Computed values

We ran r2SCAN-D4//ωB97X-D3(BJ) on the reaction BH₂(CF₃)(g) + e⁻ → BH(CF₃)⁻(g) + H(g) (remark: not checked against measurements; a ground state's spin is unsure) and found that its 0 K thermochemical threshold energy is 2.94 eV.